DFT results

Within r²SCAN on HSE06 geometries, Fe on Ga's site next to Li on Ga's site in wurtzite GaN (P63mc) (charge -1, spin 3, about Cs symmetry, nucleus: N with 3 Ga at 1.94 to 1.95 Å, 3.31 Å from the atom with the most spin) (remark: a state with opposed spins is lower; not HSE06's ground state) is found to have a ¹⁴N quadrupole coupling constant e²qQ/h of 3.65 MHz and an integrated spin magnetization in the atom's Voronoi volume of 0.716 electrons.

The C-C pair (C_N–C_N) in BN (boron nitride) (F4̄3m) (charge +1, spin 1/2, about C2v symmetry, nucleus: N with 4 B at 1.54 to 1.57 Å, 2.43 Å from the atom with the most spin, mean of 2 alike) was studied in r²SCAN on HSE06 geometries, where its ¹⁴N quadrupole coupling constant e²qQ/h equals 0.17 MHz and its integrated spin magnetization in the atom's Voronoi volume equals 0.067 electrons.

Within r²SCAN on HSE06 geometries, F on O's site next to F on O's site in Si2N2O (Cmc21) (charge -1, spin 1/2, about Cs symmetry, nucleus: N with 3 Si at 1.71 to 1.80 Å, 1.8 Å from the atom with the most spin, mean of 2 alike) (remark: this charge is never the stable one) is found to have a ¹⁴N quadrupole coupling constant e²qQ/h of -2.14 MHz and an integrated spin magnetization in the atom's Voronoi volume of 0.052 electrons.

Au replacing Al in wurtzite aluminum nitride (P6₃mc) (charge +1, spin 3/2, about C3v symmetry, nucleus: N with 4 Al at 1.87 to 1.90 Å, 4.8 Å from the atom with the most spin, mean of 6 alike) was studied in r²SCAN on HSE06 geometries, where its ¹⁴N quadrupole coupling constant e²qQ/h equals -0.05 MHz and its integrated spin magnetization in the atom's Voronoi volume equals 0.030 electrons.

Within r²SCAN on HSE06 geometries, interstitial Ag in β-silicon nitride (charge 0, spin 1/2, about C3h symmetry, nucleus: N with 3 Si at 1.74 to 1.75 Å, 2.86 Å from the atom with the most spin, mean of 6 alike) is found to have a ¹⁴N quadrupole coupling constant e²qQ/h of -2.27 MHz and an integrated spin magnetization in the atom's Voronoi volume of 0.034 electrons.